Crystal, Symmetry, Case, Functional, Result
rhombohedral Ag2AuPt, R-3m, [0001] axis strained uniaxially by -1.2%, DFT-r2SCAN, volume 16.6 Å^3/atom
trigonal Al2Co3Mn, P-3m1, [0001] axis strained uniaxially by +1.5%, DFT-r2SCAN, total magnetic moment per atom 0.74 Bohr magnetons per atom
CaY2TiP4, P2/m, -, MACE-MPA-0 (machine-learned potential), formation energy -1.27 eV/atom
LaLuMn2Al6, Fm-3m, -, DFT-PBEsol, volume 18.7 Å^3/atom